Simulation summary

gaseous SiHMe3, name: trimethylsilane | binary-encounter-Bethe (BEB) theory on G0W0 levels//ωB97X-D3(BJ) (remark: this method missed its lab check) | maximum total electron-impact ionization cross section: 13.5 Å²
CCHCHCHC* → CHCHC* + CHC* on aluminum-terminated D0₂₃-phase ZrAl₃(110) | r2SCAN+rVV10//rev-vdW-DF2 (remark: the same calculation in rev-vdW-DF2 missed its lab check) | intrinsic activation energy of the surface step, from the adsorbed reactant: 1.34 eV
amorphous In-Ga oxide (In:Ga = 1:5), O atom (bonded to 1 In and 2 Ga; 2.94 Å from the defect) at an O vacancy holding one H (charge +1; as H on metal; the missing O was bonded to 1 In and 2 Ga; nearest metals Ga at 1.6 Å, Ga at 2.0 Å, In at 2.5 Å, Ga at 3.3 Å and Ga at 3.6 Å) | HSE06 on r2SCAN geometries (remark: such values missed their lab check; a learned potential made the glass) | ¹⁷O quadrupole coupling constant (C_Q): 5.60 MHz
gas-phase oxidative addition of CH₃OH at Rh(hfac)(CO)₂ to form RhH(CH₃O)(hfac)(CO)₂, hfac: hexafluoroacetylacetonate | ωB97X-D3(BJ) | Rh partial charge in the first reactant (Hirshfeld scheme): 0.25 e | O–H bond length (reacting bond, second reactant): 0.96 Å | MBO of the reacting O–H bond in reactant 2: 0.98 | q_Hirshfeld(O) in reactant 2: -0.26 e
the reaction SiF* → F* + Si* on Si-terminated tetragonal WSi2(112) precovered with 4.8 Cl per nm², 1.24 nm² cell | harmonic transition-state theory on rev-vdW-DF2 (remark: this method missed its lab check on clean surfaces' barriers; the surface itself rearranges; the layer rearranges into a higher form than its reference, and a lower one may exist) | log10 of the reverse rate constant in s⁻¹ at 300 °C, per site at unit coverages: 1.2
the gas-phase dissociative electron attachment e⁻ + WCl5(OSiMe3) → WCl4(OSiMe3) + Cl⁻ | r2SCAN-D4//ωB97X-D3(BJ) (remark: not checked against measurements) | thermochemical onset at 0 K: -0.99 eV
hexagonal La2O3 in P-3m1, Hf on La's site next to Sr on La's site, in its lowest form at each charge | r2SCAN meta-GGA (remark: not checked against measurements) | relaxation volume in charge state 0: -1.1 Å^3 | formation energy sensitivity to equibiaxial tensile strain in the (001) plane for the defect with charge 0, ∂E_form/∂ε: 129 meV/% | strain derivative of the defect formation energy for uniaxial stress along [100] (tensile strain positive), charge state 0, minimum over defect orientations: 18 meV/% | rate of change of the formation energy with uniaxial-stress tensile strain along [100], q = 0, highest value over orientations: 35 meV/%
amorphous SiO₂ with 4.1 OH/nm², band of the Si-O stretch of OH bonded to Si (mixed with the motion of the slab's own bonds; the lower in wavenumber of 2 such; 4 modes per cell) at the reacting site before the step O-H* + Si(nPr)(OMe)3 → O-Si(OMe)3* + C3H8, 1.5 nm² cell | rev-vdW-DF2 (remark: not checked against measurements; one small patch, and a learned potential made the glass) | infrared intensity I⊥ (per cell, field perpendicular to the surface plane): 250 km/mol
single Os adatom on the Zn(0001) surface | transition-state theory on PBEsol (remark: the same calculation in r2SCAN+rVV10 missed its lab check on barriers; the adatom is partly embedded, or the surface buckles under it; the prefactor is assumed, and may be tenfold off) | per-path rate constant for hopping in the lowest-barrier direction at 25 °C: 1.3e-06 s⁻¹ | per-path rate constant for hopping in the lowest-barrier direction at 100 °C: 0.0093 s⁻¹ | per-path rate constant for hopping in the lowest-barrier direction at 250 °C: 250 s⁻¹ | per-path rate constant for hopping in the lowest-barrier direction at 400 °C: 75000 s⁻¹
bare anatase TiO2(101), reaction Ti(NMe2)3* → Ti(NMe2)2* + NMe2* (further dissociation; following Ti(NMe2)4 → Ti(NMe2)3* + NMe2*; the grafted Ti is bonded to three O of the surface), 1.16 nm² cell | RPBE//r2SCAN+rVV10 (remark: not checked against measurements) | ΔE_rxn (product minus reactant energy): 1.29 eV | reaction energy (to the product, at the best site found): 0.09 eV
4H-SiC in P63mc, Sc on Si's site next to vanadium (V, which isn't a vacancy) on Si's site, 4H polytype, charge -1, spin 1/2, on the quasi-cubic site of Si and the quasi-cubic site of Si, about C1 symmetry, nucleus: C with 2 Si at 1.82 to 1.83 Å, 1 V at 1.88 Å and 1 Sc at 2.12 Å, 1.88 Å from the atom with the most spin | HSE06 hybrid DFT | smallest-magnitude principal component of the carbon-13 HFC tensor: -20.9 MHz | ¹³C hyperfine principal value A2 (intermediate in magnitude): -21.8 MHz | largest-magnitude principal value of the ¹³C hyperfine tensor: -33.7 MHz | core polarisation term of the ¹³C isotropic HFCC: 6.01 MHz
Mo((CH3)3CN)2(N(CH3)2)2 adsorbed on Si-terminated tetragonal MoSi2(112) precovered with 4.8 CH3 per nm², 1.65 nm² cell | rev-vdW-DF2 (remark: a rough estimate, and no saddle; the path's top lies elsewhere) | energy barrier for the molecule to penetrate the adlayer, relative to the gas phase: 2.96 eV
CH₃CH₂I* on N(CH₃)₂-precovered Mo(110), 4.5 N(CH₃)₂ nm⁻², 1.12 nm² cell | rev-vdW-DF2 (remark: this method missed its lab check on clean surfaces; the program warned about an electronic state; the layer rearranges into a higher form than its reference, and a lower one may exist) | Ead (negative = bound): -0.60 eV | adsorption energy relative to that on the clean surface (positive = destabilized): 0.81 eV
WC in P6̄m2, chlorine interstitial, another low site, Cl takes a site of C and pushes that atom out, Cl next to 6 W and 9 C, host C displaced off the lattice sites, 0.05 Å from the nearest ideal C site | r2SCAN+rVV10 on rescaled r2SCAN geometries (remark: not checked against measurements; the small cell strains the interstitial, raising its energy) | relative energy E_rel with respect to the site most favoured by r2SCAN (Cl with 6 W and 9 C neighbours, host C pushed off its lattice site, no zero-point correction): 0.13 eV
monoclinic HfO₂ in P2₁/c, lithium-strontium pair (Liᵢ–Sr_Hf), net spin 1 μB at charge 0 and 0 μB at charge -1, in a metastable form at charge -1 | HSE06 + one-dimensional multiphonon theory (remark: one charge is never the lowest (negative U); the host also self-traps holes; from an extrapolated curve; near or past the s-wave limit, so it only shows fast capture; such values missed their lab check badly, and real capture can be far faster) | direct non-radiative multiphonon capture cross-section for holes at 300 K, defect initially in charge state -1: 2.4e-14 cm² | direct non-radiative multiphonon capture cross-section for holes at 150 K, defect initially in charge state -1: 4.3e-14 cm² | direct non-radiative multiphonon capture cross-section for holes at 450 K, defect initially in charge state -1: 1.7e-14 cm² | direct multiphonon rate coefficient for hole capture at T = 300 K into the defect with initial charge q = -1: 1.6e-07 cm³/s | activation energy of the hole capture cross section near 300 K for charge state -1: -0.02 eV
In-Ga-O in the amorphous phase (In:Ga at. ratio 2:1), In atom (neighbours O at 2.07, 2.12, 2.15, 2.24 and 2.36 Å; nearest metal Ga at 2.97 Å; 2.45 Å from the defect) at an O vacancy holding one H (charge 0; as H on metal; the missing O was bonded to 2 In and 2 Ga; nearest metals In at 1.8 Å, Ga at 2.1 Å, In at 2.5 Å, Ga at 2.9 Å and In at 3.0 Å) | r2SCAN meta-GGA (remark: a learned potential made the glass; it may ionize in a larger cell; this form is never the stable one in HSE06) | spin-up minus spin-down s-electron count in the atomic PAW sphere: 0.037 electrons | on-site p spin magnetisation within the PAW radius: 0.043 electrons | on-site d spin population (PAW sphere): 0.013 electrons